DFT results

According to r2SCAN+rVV10, tetragonal Te2Th in P4212, tetragonal has a density of 8.07 g/cm³, an E_compound − E_competing phases of -41 meV atom⁻¹ and an E_coh of 5.17 eV atom⁻¹.
At the DFT-r2SCAN level, hexagonal LaO6Sc3 in P63/mmc, hexagonal shows a density of 4.84 g/cm³, an E_compound − E_competing phases of 293 meV atom⁻¹ and an E_coh of 6.86 eV atom⁻¹.
According to DFT-r2SCAN, triclinic Ba5Na2Si32Sr10 in P1, triclinic has a density of 3.18 g/cm³, an E_compound − E_competing phases of 38 meV atom⁻¹ and an E_coh of 4.03 eV atom⁻¹.
At the r2SCAN+rVV10 level, monoclinic InNi3P5 in P21, monoclinic shows a density of 5.21 g/cm³, an E_compound − E_competing phases of 126 meV atom⁻¹, an E_coh of 4.23 eV atom⁻¹ and a DOS(EF) of 0.35 per eV per atom.
At the r2SCAN+rVV10 level, monoclinic Ag2CuO4P in C2/c, monoclinic shows a density of 6.04 g/cm³, an E_compound − E_competing phases of 43 meV atom⁻¹, an E_coh of 4.48 eV atom⁻¹ and a DOS(EF) of 0.15 per eV per atom.
At the DFT-r2SCAN level, triclinic C2Cr3LiO12Sc2 in P-1, triclinic shows a density of 3.73 g/cm³, an E_compound − E_competing phases of 37 meV atom⁻¹ and an E_coh of 5.95 eV atom⁻¹.
At the DFT-r2SCAN level, triclinic Ag5Bi3Sr in P1, triclinic shows a density of 8.89 g/cm³, an E_compound − E_competing phases of 33 meV atom⁻¹, an E_coh of 2.76 eV atom⁻¹ and a DOS(EF) of 0.19 per eV per atom.
According to r2SCAN+rVV10, triclinic BPSe3Te in P-1, triclinic has a density of 4.29 g/cm³, an E_compound − E_competing phases of 24 meV atom⁻¹ and an E_coh of 3.56 eV atom⁻¹.
At the r2SCAN+rVV10 level, tetragonal Cu5Se3 in P42/mnm, tetragonal shows a density of 6.97 g/cm³, an E_compound − E_competing phases of 18 meV atom⁻¹, an E_coh of 3.75 eV atom⁻¹ and a DOS(EF) of 0.73 per eV per atom.
At the r2SCAN+U level, monoclinic Cl7Fe2Fr in P21/m, monoclinic shows a density of 3.45 g/cm³ and an E_compound − E_competing phases of 22 meV atom⁻¹.
According to DFT-r2SCAN, monoclinic AlCuSn2 in P21, monoclinic has a density of 5.65 g/cm³, an E_compound − E_competing phases of 55 meV atom⁻¹, an E_coh of 3.57 eV atom⁻¹ and a DOS(EF) of 0.12 per eV per atom.
At the DFT-r2SCAN level, skutterudite CoAs3 in Im-3 shows a density of 6.84 g/cm³, an E_compound − E_competing phases of -77 meV atom⁻¹ and an E_coh of 3.62 eV atom⁻¹. In experiments on CoAs3 (Im-3), the density is 6.7298 g/cm³ (300 K).
According to DFT-r2SCAN, orthorhombic MgO6SSr2 in Pmma, orthorhombic has a density of 4.19 g/cm³, an E_compound − E_competing phases of 76 meV atom⁻¹ and an E_coh of 5.10 eV atom⁻¹.
According to DFT-r2SCAN, orthorhombic Nb2SbTi3 in C222, orthorhombic has a density of 6.98 g/cm³, an E_compound − E_competing phases of 8 meV atom⁻¹, an E_coh of 5.20 eV atom⁻¹ and a DOS(EF) of 1.10 per eV per atom.
At the r2SCAN+rVV10 level, AuSbF2 in C2/m shows a density of 7.99 g/cm³, an E_compound − E_competing phases of 292 meV atom⁻¹ and an E_coh of 3.48 eV atom⁻¹.
According to DFT-r2SCAN, tetragonal LaMoSr in I4/mmm, tetragonal has a density of 5.63 g/cm³, an E_compound − E_competing phases of 346 meV atom⁻¹, an E_coh of 3.44 eV atom⁻¹ and a DOS(EF) of 0.71 per eV per atom.
According to DFT-r2SCAN, tetragonal C5Ca2Co5LuY2 in P42/mmc, tetragonal has a density of 5.65 g/cm³, an E_coh of 5.43 eV atom⁻¹ and a DOS(EF) of 0.456 per eV per atom.
At the r2SCAN+rVV10 level, monoclinic La3S5Zr in C2/m, monoclinic (nonmagnetic calculation) shows a density of 5.22 g/cm³, an E_coh of 6.10 eV atom⁻¹ and a DOS(EF) of 0.31 per eV per atom.
At the DFT-r2SCAN level, cubic Co3Mn in Fm-3m, cubic shows a density of 8.36 g/cm³, an E_coh of 4.45 eV atom⁻¹ and a DOS(EF) of 0.652 per eV per atom.
According to DFT-r2SCAN, Mn2FeAl8 in Cmcm (no spin) has a density of 4.18 g/cm³, an E_coh of 3.76 eV atom⁻¹ and a DOS(EF) of 0.634 per eV per atom.
According to DFT-r2SCAN, orthorhombic BGaO5Si in Pnma, orthorhombic has a density of 4.14 g/cm³, an E_compound − E_competing phases of 92 meV atom⁻¹ and an E_coh of 5.99 eV atom⁻¹.
At the DFT-r2SCAN level, Y2Rh3Pt3B4 in P6/mmm shows a density of 11.35 g/cm³, an E_compound − E_competing phases of 139 meV atom⁻¹, an E_coh of 6.23 eV atom⁻¹ and a DOS(EF) of 0.26 per eV per atom.
According to DFT-r2SCAN, monoclinic HfO2 in P21/m, monoclinic has a density of 10.06 g/cm³ and an E_coh of 7.79 eV atom⁻¹. Experiment gives HfO2 (phase not stated) a density of 10 g/cm³ and a cohesive energy of 7.815 eV per atom (heats of formation).
According to DFT-r2SCAN, orthorhombic Co2N3NbSr in Cmc21, orthorhombic has a density of 5.30 g/cm³, an E_compound − E_competing phases of 285 meV atom⁻¹ and an E_coh of 5.05 eV atom⁻¹.
At the DFT-r2SCAN level, rhombohedral Co2Ga4Mn in R-3m, rhombohedral shows a density of 8.05 g/cm³, an E_compound − E_competing phases of -7 meV atom⁻¹, an E_coh of 3.66 eV atom⁻¹ and a DOS(EF) of 0.35 per eV per atom.
According to DFT-r2SCAN, rhombohedral MnMo2W2 in R-3m, rhombohedral has a density of 13.27 g/cm³, an E_compound − E_competing phases of 88 meV atom⁻¹, an E_coh of 6.00 eV atom⁻¹ and a DOS(EF) of 0.51 per eV per atom.
According to DFT-r2SCAN, monoclinic Au4Cu2O3 in Pm, monoclinic has a density of 13.24 g/cm³, an E_compound − E_competing phases of 27 meV atom⁻¹, an E_coh of 3.69 eV atom⁻¹ and a DOS(EF) of 0.24 per eV per atom.
According to DFT-r2SCAN, Co6InN3 in Pmm2 has a density of 5.64 g/cm³, an E_compound − E_competing phases of 118 meV atom⁻¹, an E_coh of 4.42 eV atom⁻¹ and a DOS(EF) of 0.48 per eV per atom.
At the DFT-r2SCAN level, hexagonal O3W in P63, hexagonal shows a density of 6.46 g/cm³, an E_compound − E_competing phases of 10 meV atom⁻¹ and an E_coh of 6.41 eV atom⁻¹. In the lab, O3W (P21/c) shows a density of 7.16 g/cm³ (crystalline, approximate) and a cohesive energy of 2439.8 kJ/mol (standard enthalpy of atomisation at 298 K).
According to r2SCAN+rVV10, cubic BiFeNi2 in Fm-3m, cubic has a density of 11.14 g/cm³, an E_compound − E_competing phases of 371 meV atom⁻¹, an E_coh of 4.04 eV atom⁻¹ and a DOS(EF) of 0.56 per eV per atom.
At the r2SCAN+rVV10 level, triclinic BeHgO2 in P1, triclinic shows a density of 8.67 g/cm³, an E_compound − E_competing phases of 56 meV atom⁻¹ and an E_coh of 4.26 eV atom⁻¹.
According to r2SCAN+rVV10, orthorhombic Hf4S5 in Amm2, orthorhombic (nonmagnetic calculation) has a density of 8.79 g/cm³, an E_coh of 6.45 eV atom⁻¹ and a DOS(EF) of 0.222 per eV per atom.